Calculated properties

HSE06//r2SCAN+rVV10 predicts that the removal of one surface atom as SiCl4(g) on Cl-adsorbed β-Si3N4(0001) (rearranged, initially bare, 4.0 atoms/nm²) (cell area 1.50 nm²) (remark: not checked against measurements; a rebuilt layer, which a real surface needn't reach; an upper bound) has a removal energy (at the easiest site found, with any ligands taken from the surface) of 7.62 eV. r2SCAN+rVV10 predicts that the removal of one surface atom as SiF(g) on initially bare Si(111), with adatoms and rest atoms (2×2), after adsorbing 3.9 F per nm² (1.53 nm² cell) (remark: not checked against measurements; an upper bound) has a removal energy (at the easiest site found, with any ligands taken from the surface) of 4.40 eV. r2SCAN+rVV10 gives the removal of one surface atom as GaCl3(g) on GaN(10-10), with one NH2 on each top Ga and one H on each top N, after adsorbing 8.1 HCl per nm² (0.99 nm² cell) (remark: not checked against measurements; an upper bound) a removal energy (at the easiest site found, with any ligands taken from the surface) of 3.94 eV. HSE06//r2SCAN+rVV10 predicts that the removal of one surface atom as GaH(g) on initially bare GaAs(110), after adsorbing 3.0 H per nm² (1.35 nm² cell) (remark: not checked against measurements; an upper bound) has a removal energy (at the easiest site found, with any ligands taken from the surface) of 3.74 eV.